DFT results

* AuPRa2 (Fm-3m), temperature: 600, bands: hse06, carriers: electrons, doping: 19: AMSET without the carriers' screening of phonons (r2SCAN's bands fitted to HSE06's, with spin-orbit coupling) Seebeck coefficient with 10¹⁹ electrons per cm³ at 600 K by AMSET -335 μV/K, peak power factor with electrons at 600 K by AMSET 45.4 μW/(cm K²), peak power factor with electrons at 600 K by AMSET along the best axis 45.4 μW/(cm K²), ratio of the best axis's peak power factor with electrons at 600 K by AMSET to the worst axis's at that doping 1.0, peak figure of merit with electrons at 600 K for an assumed lattice 1.32
* InSe (indium monoselenide) (Pnnm), temperature: 600, bands: hse06, carriers: electrons, doping: 19: AMSET without the carriers' screening of phonons (r2SCAN's bands fitted to HSE06's, with spin-orbit coupling) Seebeck coefficient with 10¹⁹ electrons per cm³ at 600 K by AMSET -271 μV/K, peak power factor with electrons at 600 K by AMSET 13.1 μW/(cm K²), peak power factor with electrons at 600 K by AMSET along the best axis 25.4 μW/(cm K²), ratio of the best axis's peak power factor with electrons at 600 K by AMSET to the worst axis's at that doping 3.8, peak figure of merit with electrons at 600 K for an assumed lattice 0.47